| formula | space group | functional | absorption of a small sphere in water (400 to 700 nm) [μm²/μm³] | absorption of a small sphere in water (700 to 1350 nm) [μm²/μm³] |
|---|---|---|---|---|
| Ba2Zr2O5 | No. 123 | r2SCAN meta-GGA | 8.0 | 14 |
| Sc2Pd2Bi | No. 127 | r2SCAN meta-GGA | 15 | 4.1 |
| Rh2HfGe | Cmcm | r2SCAN meta-GGA | 11 | 5.0 |
| La3Al4 | Immm | r2SCAN meta-GGA | 19 | 5.9 |
| Sr3Cu2Au4 | No. 12 | r2SCAN meta-GGA | 24 | 13 |
| Mg3Zn5 | No. 65 | r2SCAN meta-GGA | 4.7 | 1.4 |
| LaGeSi | Immm | r2SCAN meta-GGA | 16 | 5.6 |
| MgAuIn | No. 216 | r2SCAN meta-GGA | 31 | 1.9 |
| Mg2WIr5B2 | No. 127 | r2SCAN meta-GGA | 11 | 4.2 |
| Nb4Pd | No. 12 | r2SCAN meta-GGA | 11 | 2.8 |
| Ni8P2S | No. 12 | r2SCAN meta-GGA | 19 | 4.8 |
| Hg3CdH4 | No. 71 | r2SCAN+rVV10 | 22 | 9.7 |
| Y2RhCu | No. 123 | r2SCAN meta-GGA | 25 | 7.1 |
| CaPd2Si2 | No. 129 | r2SCAN meta-GGA | 35 | 4.2 |
| YPd6Si4 | No. 187 | r2SCAN meta-GGA | 17 | 6.1 |
| L12 LuPt3 | No. 221 | r2SCAN meta-GGA | 7.7 | 5.6 |
| Sc2RhIrGa4 | No. 38 | r2SCAN meta-GGA | 18 | 6.0 |
| Pd3Pt4Ge | I4/mmm | r2SCAN meta-GGA | 14 | 2.6 |
| BaPdPtAl2 | P4/nmm | r2SCAN meta-GGA | 31 | 5.1 |
| Zr5Al3N | No. 193 | r2SCAN meta-GGA | 16 | 4.7 |
| Mg2RhHg2 | I4/mmm | r2SCAN meta-GGA | 16 | 3.5 |
| YAu4In | P4/mmm | r2SCAN meta-GGA | 24 | 2.5 |
| HfZr3In2C2 | P3m1 | r2SCAN meta-GGA | 15 | 5.4 |
| Nb5RhIr4 | P4/mmm | r2SCAN meta-GGA | 8.3 | 6.3 |